Crystal & Symmetry & Case & Functional & Result \\
\hline
rhombohedral yttrium oxyfluoride & #166 & Y-site Ir (Ir_Y) & DFT-HSE06 & nearest-neighbor Ir-O distance (charge state +3) 1.74 Å; off-centre displacement of the Ir atom at charge +3 0.26 Å; nearest-neighbor Ir-O distance (charge state +2) 1.84 Å; off-centre displacement of the Ir atom at charge +2 0.27 Å; nearest-neighbor Ir-O distance (charge state 0) 1.87 Å; off-centre displacement of the Ir atom at charge 0 1.05 Å \\
α-beryllium oxide & - & Be-site Ir (Ir_Be) & DD-RSH-CAM & nearest-neighbor Ir-O distance (charge state +3) 1.80 Å; off-centre displacement of the Ir atom at charge +3 0.28 Å; nearest-neighbor Ir-O distance (charge state +2) 1.87 Å; off-centre displacement of the Ir atom at charge +2 0.28 Å; nearest-neighbor Ir-O distance (charge state +1) 1.96 Å; off-centre displacement of the Ir atom at charge +1 0.23 Å \\